Simulation summary

substitutional P on the Ru site at the Σ7(321)[-111] symmetric tilt grain boundary in CsCl-type RuAl, 1.0 solute atoms/nm² | r2SCAN (remark: not checked against measurements) | segregation energy from the same sort of site in bulk RuAl (negative if bound) at the most stable site -1.36 eV
SiO2 on Si(001) under 1.5% biaxial compression, O atom (bonded to 2 Si at 1.65 to 1.66 Å with an angle of 137°; 2.9 Å from the defect's centre; 0.4 Å into the Si from the interface) at a Si vacancy (charge +1; spin moment 1 μB; 2.1 Å into the Si from the interface) in a stack | r2SCAN ΔSCF on HSE06 geometries (remark: atoms' shifts narrowly missed their lab check; one small model of the interface; the mean of any spin-split line) | ΔE_B(O 1s) relative to the same atom in the defect-free system 0.24 eV